FeRuGe3(112) surface (#116) by PET-MAD, on structures that it relaxed and DFT didn't (remark: on (112), next to Fe and Ru) -> energy of H2's fragments side by side by a learned potential, which relaxed the structures -0.67 eV
Ni2VPb(001) surface (#139) by PET-MAD, on structures that it relaxed and DFT didn't (remark: on (001), next to Ni and V) -> energy of H2's fragments side by side by a learned potential, which relaxed the structures -0.50 eV
spinel MgV2O4(311) surface by PET-MAD, on structures that it relaxed and DFT didn't (remark: on (311), next to V) -> energy of H2's fragments side by side by a learned potential, which relaxed the structures -1.36 eV
BaLa2MnO5(102) surface (#140) by PET-MAD, on structures that it relaxed and DFT didn't (remark: on (102), next to Mn) -> energy of H2's fragments side by side by a learned potential, which relaxed the structures -0.61 eV
Co3CuGe4(01-12) surface (#146) by PET-MAD, on structures that it relaxed and DFT didn't (remark: on the second side of (01−12), next to Co and Ge) -> energy of H2's fragments side by side by a learned potential, which relaxed the structures 0.06 eV
Pd12Cu3Sb4 (P63/m), (0001) surface by PET-MAD, on structures that it relaxed and DFT didn't (remark: on (0001), next to Cu and Pd) -> energy of H2's fragments side by side by a learned potential, which relaxed the structures -0.71 eV